Within PBEsol, dhcp aluminum (remark: without LO-TO splitting) is found to have a top optical phonon of 329 cm⁻¹.
Within RPBE, HfSi₂CGe₂ (Cm, monoclinic) (remark: doubtful: it includes the strain energy of another functional's geometry) is found to have an energy of formation of 0.19 eV per atom.